Computed values

## Sr2WTiO6 (strontium tungsten titanium oxide) [C2/m]
HSE06 results
electronic DOS in a window of about ±0.2 eV centered on the Fermi energy: 0.242 states/eV per atom

## AsB2N, two-dimensional (2D) nanosheet
GFN1-xTB (tight binding) results
frequency of the lowest Γ-point optical mode (negative values denote imaginary frequencies): 142.8 cm^-1

## RbNa2MnO4 (rubidium sodium manganese oxide) [I-4]
HSE06 results
remark: doubtful
electron band mass: 2.38 m₀

## GeHfO4 [I4_1/a]
PBEsol results
remark: doubtful
directional harmonic mean hole mass ⟨1/mh*⟩⁻¹: 1.376 m₀